Simulation summary

Within LAK ΔSCF on r²SCAN geometries, an O atom (neighbours Ga at 1.85 Å (which has 4 O), Ga at 1.87 Å (4 O), Zn at 2.02 Å (4 O)) in amorphous InGaZnO4 of low density (5.53 g/cm³) (defect-free, quenched sample 2) (remark: not checked against measurements; a learned potential made the glass) is found to have an O 1s BE shift vs. mean O BE of the defect-free film of 0.41 eV. A copper dopant on an aluminum site in alpha-aluminum(III) oxide (charge -2, atom: O with 3 Al at 1.78 to 1.87 Å and 1 Cu at 1.93 Å, 1.9 Å from the defect) was studied in HSE06 ΔSCF on r²SCAN geometries (remark: such values missed their lab check), where its binding-energy shift of the O 1s photoemission peak from its position in the defect-free material equals -1.39 eV. The O atom (of those within 4 Å) whose 1s level changes most at an O vacancy holding one H (charge +1) in non-crystalline Ga-Zn oxide of metal composition Ga:Zn = 1:5 was studied in r²SCAN ΔSCF (remark: not checked against measurements; a learned potential made the glass; without the cell's charged background, about 0.2 eV higher per unit of positive charge; some sites include a lasting rearrangement of the glass), where its O 1s XPS binding-energy shift from the element's mean in the defect-free film (6-site average) equals 0.19 eV, its O 1s core-level binding energy shift relative to the O average in the defect-free film (minimum over 6 sites) equals -0.51 eV and its O 1s core-level binding energy shift relative to the O average in the defect-free film (maximum over 6 sites) equals 0.83 eV. Within r²SCAN ΔSCF on HSE06 geometries, an O atom (bonded to 2 Si at 1.60 to 1.67 Å with an angle of 151°; 4.0 Å from the defect's centre; 0.9 Å into the amorphous SiO2 from the interface) at interstitial H (charge -1; 3.0 Å into the Si from the interface) in a stack of Si(111)–SiO$_{2}$ interface (remark: atoms' shifts narrowly missed their lab check; one small model of the interface) is found to have a core-level shift (CLS) of O 1s from its mean binding energy inside the pristine (defect-free) amorphous SiO$_{2}$ of -1.54 eV. Within r²SCAN ΔSCF on HSE06 geometries, an O atom (bonded to 2 Al at 1.83 to 2.03 Å and 2 Zn at 1.96 to 2.00 Å; bonded to the added Al; 0.6 Å into the amorphous InGaZn4O7 from the interface) at Al on Zn's site with added H (charge +2; 2.2 Å into the amorphous InGaZn4O7 from the interface) in a stack of amorphous Al$_{2}$O$_{3}$/amorphous InGaZn$_{4}$O$_{7}$ heterostructure (remark: atoms' shifts narrowly missed their lab check; one small model of the interface; includes a wider rearrangement of the stack) is found to have a core-level shift (CLS) of O 1s from its mean binding energy inside the pristine (defect-free) amorphous InGaZn$_{4}$O$_{7}$ of 1.34 eV. An O atom (bonded to 3 Al at 1.74 to 2.02 Å; 4.8 Å from the defect's centre; 0.2 Å into the amorphous Al2O3 from the interface) at an O vacancy with added NH (charge 0; 1.1 Å into the amorphous In3GaZn2O8 from the interface) in a stack of amorphous Al$_{2}$O$_{3}$/amorphous In$_{3}$GaZn$_{2}$O$_{8}$ heterostructure was studied in HSE06 ΔSCF (remark: atoms' shifts narrowly missed their lab check; one small model of the interface), where its change in the same atom's O 1s binding energy on introducing the defect equals 0.40 eV. Within PBEsol ΔSCF on r²SCAN geometries, a silver interstitial in quartz (silicon(IV) oxide) (space group P3$_{2}$21) (charge +1, atom: O with 2 Si at 1.65 Å and 1 Ag at 2.23 Å, 2.2 Å from the defect) (remark: such values missed their lab check) is found to have a binding-energy shift of the O 1s photoemission peak from its position in the defect-free material of 1.33 eV. Within PBEsol ΔSCF on r²SCAN geometries, an O atom (bonded to 2 Si at 1.62 to 1.64 Å with an angle of 142°; 3.5 Å into the amorphous SiO2 from the electrode's outer plane) in a stack of sandwich of non-crystalline SiO$_{2}$ between TiN(001) slabs (oxygen content raised by 1.7 atoms per nm²) (remark: atoms' shifts narrowly missed their lab check; one small model of the interface; the shift's zero is unsure by a few tenths of an eV) is found to have a ΔE$_{B}$(O 1s) relative to the a-SiO$_{2}$ average taken 3–5.5 Å from the metal electrode of 0.11 eV, an O 1s ΔBE (initial state only, vs. the a-SiO$_{2}$ average taken 3–5.5 Å from the metal) of 0.02 eV and a final-state screening component of the O 1s XPS shift relative to the mean line 3–5.5 Å into the amorphous SiO$_{2}$ from the metal of 0.09 eV. Within PBEsol ΔSCF on r²SCAN geometries, an aluminum dopant on a hafnium site complexed with a hydrogen interstitial in ordered Hf$_{0.5}$Zr$_{0.5}$O$_{2}$ (space group Pc) (polar orthorhombic phase, Hf and Zr in alternate (001) planes, charge -2, atom: O with 1 Al at 2.00 Å, 2 Zr at 2.10 to 2.26 Å and 1 Hf at 2.39 Å, 2.0 Å from the defect) (remark: such values missed their lab check) is found to have an O 1s XPS chemical shift vs. the equivalent site in the defect-free crystal of -0.57 eV and an O 1s core-level binding energy shift relative to the average over O sites in the perfect crystal of -0.34 eV. An O atom (neighbours Ga at 1.90 Å (which has 4 O), In at 2.23 Å (5 O), In at 2.26 Å (6 O), In at 2.28 Å (6 O); 3.59 Å from the defect) at an O vacancy holding one H (charge -1; as H on metal; the missing O was bonded to 1 In and 2 Ga; nearest metals Zn at 1.7 Å, In at 1.8 Å, In at 2.3 Å, In at 2.4 Å and Ga at 3.5 Å) in amorphous In-Ga-Zn-O (In:Ga:Zn = 4:1:1) was studied in r²SCAN ΔSCF (remark: not checked against measurements; a learned potential made the glass; metals trap two of the electrons, and in HSE06 such forms are almost never as stable as charge +1; without the cell's charged background, about 0.2 eV higher per unit of positive charge), where its O 1s BE shift vs. mean O BE of the defect-free film equals -0.25 eV. Within PBEsol ΔSCF on r²SCAN+rVV10 geometries, an O atom (bonded to O and 3 Mg of the surface) of adsorbed atomic O on fluorinated MgO(111), with 13.1 bridging F per nm² (coverage 1.09 per nm²) (remark: not checked against measurements; a bond of the surface opens) is found to have a ΔBE(O 1s) vs. gas-phase H$_{2}$O (reference O bonded to 2 H) of -1.23 eV. Within PBEsol ΔSCF on HSE06 geometries, an O atom (bonded to 3 Al at 1.74 to 1.87 Å; 5.4 Å into the amorphous Al2O3 from the interface) in a stack of Al2O3 on cation-terminated In0.5Ga0.5As(001) (remark: atoms' shifts narrowly missed their lab check; one small model of the interface; the alloy is an ordered stand-in) is found to have an O 1s core-electron binding energy shift (ΔCEBE), with the a-Al$_{2}$O$_{3}$ interior average set to zero of -0.46 eV, an O 1s binding-energy shift in the initial-state approximation, referenced to the mean line inside the amorphous Al$_{2}$O$_{3}$ layer of -0.43 eV and a final-state part of the O 1s CLS (vs. a-Al$_{2}$O$_{3}$ interior mean) of -0.03 eV. An O atom (in C5H9O2; bonded to C, and to Zr of the surface; accepting an H bond from O; one of 2 alike) of reacted tBuCOOH (split into C5H9O2 (on Zr) and H (on O)) on monoclinic ZrO$_{2}$($\bar{1}$11) hydroxylated to 4.5 bridged OH groups/nm² (adsorbate coverage of 0.75 per nm²) was studied in PBEsol ΔSCF on r²SCAN+rVV10 geometries (remark: not checked against measurements; other products may be lower), where its core-level O 1s binding-energy shift (relative to O bonded to C in gaseous tBuCOOH) equals -1.36 eV. An O atom (neighbours Zn at 1.94 Å (which has 3 O), Zn at 2.03 Å (4 O), Zn at 2.04 Å (4 O), In at 2.10 Å (5 O); 1.7 Å from the defect) at an O vacancy (charge +2; the missing O was bonded to 1 In and 3 Zn; nearest metals Zn at 2.0 Å, Zn at 2.2 Å, Zn at 2.5 Å, In at 2.6 Å and Zn at 3.4 Å) in non-crystalline In-Zn oxide of metal composition In:Zn = 1:1 was studied in r²SCAN ΔSCF (remark: not checked against measurements; a learned potential made the glass; without the cell's charged background, about 0.2 eV higher per unit of positive charge), where its O 1s BE shift vs. mean O BE of the defect-free film equals 1.23 eV. An O atom (bonded to H and C, and to Co of the surface) of intact adsorbed EtOH on clean Co(0001) (adsorbate coverage of 1.19 per nm²) was studied in RPBE ΔSCF on r²SCAN+rVV10 geometries (remark: not checked against measurements), where its core-level O 1s binding-energy shift (relative to O bonded to H and C in gaseous EtOH, after adding the adsorbate-free surface's work function) equals -0.87 eV. Within r²SCAN ΔSCF, an O atom (bonded to 3 Al at 1.95 to 2.02 Å and 2 Mo at 2.41 to 2.50 Å; 2.7 Å from the defect's centre; 2.2 Å into the amorphous Al2O3 from the electrode's outer plane) at an O vacancy (1.2 Å outside the electrode's outer plane) in a stack of amorphous Al2O3 between Mo(110) electrodes with 6.2 more O per nm² (remark: atoms' shifts narrowly missed their lab check; one small model of the interface; the stack has a lower, rebuilt form; the shift's zero is unsure by a few tenths of an eV) is found to have an O 1s core-level shift (CLS) referenced to the average binding energy 3 to 5.5 Å from the metal in amorphous Al$_{2}$O$_{3}$ with the defect absent of -1.38 eV. An oxygen vacancy in bromellite (beryllium monoxide) (charge -2, atom: O with 3 Be at 1.54 to 1.60 Å, 2.9 Å from the defect) was studied in HSE06 ΔSCF on r²SCAN geometries (remark: such values missed their lab check), where its binding-energy shift of the O 1s photoemission peak from its position in the defect-free material equals -2.78 eV. An O atom (neighbours Zn at 1.87 Å (which has 4 O), In at 2.04 Å (5 O), In at 2.12 Å (5 O)) in amorphous In-Ga-Zn-O (In:Ga:Zn = 4:2:3) (defect-free quenched configuration #6) was studied in HSE06 ΔSCF on r²SCAN geometries (remark: not checked against measurements; a learned potential made the glass), where its O 1s BE shift vs. mean O BE of the defect-free film equals -0.38 eV. Within r²SCAN ΔSCF, an O atom (bonded to 4 Hf at 2.08 to 2.49 Å; 3.6 Å from the defect's centre; 4.1 Å into the amorphous HfO2 from the electrode's outer plane) at interstitial N (2.1 Å into the amorphous HfO2 from the electrode's outer plane) in a stack of amorphous HfO2 and amorphous SiO2 between TiN(001) electrodes with 1.7 more O per nm² (remark: atoms' shifts narrowly missed their lab check; one small model of the interface; includes a wider rearrangement of the stack; the shift's zero is unsure by a few tenths of an eV) is found to have an O 1s core-level shift (CLS) referenced to the average binding energy 3 to 5.5 Å from the metal in amorphous HfO$_{2}$ with the defect absent of -0.49 eV. Within r²SCAN ΔSCF on r²SCAN+rVV10 geometries, an O atom (in C9H17HfN2O3; bonded to H and O, and to Hf of the surface; donating an H bond to O) of the adsorbed product of the step O-Hf(C5H5)(NMe2)2* + O3 → O-Hf(C5H5)(NMe2)(NMeCH2-OOOH)* (earlier: HfCp(NMe2)3 binds at O-H and loses NMe2 as HNMe2) on ($\bar{1}$11)-oriented monoclinic HfO$_{2}$ after surface hydroxylation (2.3 × 10¹⁴ terminal and 2.3 × 10¹⁴ bridging OH groups/cm²) (adsorbate coverage of 0.76 per nm²) (remark: not checked against measurements; the product may have lower forms; less sure, as electrons probably drifted into a level that the hole pulls down) is found to have a BE(O 1s) − BE(O 1s, O bonded to O in O$_{3}$ gas) of -3.63 eV and a final-state part of ΔBE(O 1s) vs. O bonded to O in O$_{3}$(g) of -2.38 eV. An O atom (neighbours Zn at 1.83 Å (which has 3 O), Zn at 1.92 Å (4 O), In at 2.10 Å (4 O); 3.96 Å from the defect) at an O vacancy holding one H (charge -1; as H on metal; the missing O was bonded to 3 In and 1 Zn; nearest metals Zn at 1.9 Å, In at 2.2 Å, In at 2.6 Å, In at 3.1 Å and Zn at 3.7 Å) in amorphous In-Ga-Zn oxide (In:Ga:Zn = 1:1:2) was studied in HSE06 ΔSCF on r²SCAN geometries (remark: not checked against measurements; a learned potential made the glass; metals trap two of the electrons, and in HSE06 such forms are almost never as stable as charge +1; includes a lasting rearrangement of the glass; without the cell's charged background, about 0.2 eV higher per unit of positive charge), where its O 1s BE shift vs. mean O BE of the defect-free film equals -1.05 eV. Within PBEsol ΔSCF on HSE06 geometries, an O atom (bonded to 1 Si at 1.64 Å and 2 In at 2.15 to 2.23 Å; 3.2 Å from the defect's centre; 0.1 Å into the amorphous InGaZnO4 from the interface) at an O vacancy with added N (charge +3; spin moment 2 μB; 0.2 Å into the amorphous InGaZnO4 from the interface) in a stack of amorphous SiO$_{2}$/amorphous InGaZnO$_{4}$ heterostructure (remark: atoms' shifts narrowly missed their lab check; one small model of the interface; the mean of any spin-split line; includes a wider rearrangement of the stack; atoms move off their sites) is found to have a change in the same atom's O 1s binding energy on introducing the defect of 1.37 eV. An O atom (bonded to 3 Al at 1.72 to 1.85 Å; 4.4 Å from the defect's centre; 5.1 Å into the amorphous Al2O3 from the interface at the Ga face (0001) of GaN) at an O vacancy (charge +2; 3.6 Å into the amorphous Al2O3 from the interface at the Ga face (0001) of GaN) in a stack of Al$_{2}$O$_{3}$ on (0001)-oriented GaN was studied in r²SCAN ΔSCF on HSE06 geometries (remark: atoms' shifts narrowly missed their lab check; one small model of the interface; the glass has partly ordered; includes a wider rearrangement of the stack), where its core-level shift (CLS) of O 1s from its mean binding energy inside the pristine (defect-free) amorphous Al$_{2}$O$_{3}$ equals 0.11 eV. Within r²SCAN ΔSCF, an O atom (neighbours Ga at 1.82 Å (which has 5 O), In at 2.04 Å (5 O), In at 2.12 Å (6 O); 2.85 Å from the defect) at interstitial H (charge -1; as H on metal; nearest metals In at 2.0 Å, In at 2.0 Å, In at 2.8 Å, In at 2.9 Å and In at 3.0 Å) in amorphous In-Ga-Zn-O (In:Ga:Zn = 3:1:1) (remark: not checked against measurements; a learned potential made the glass; usually not the lowest form at this charge; includes a lasting rearrangement of the glass; without the cell's charged background, about 0.2 eV higher per unit of positive charge) is found to have an O 1s BE shift vs. mean O BE of the defect-free film of -0.16 eV.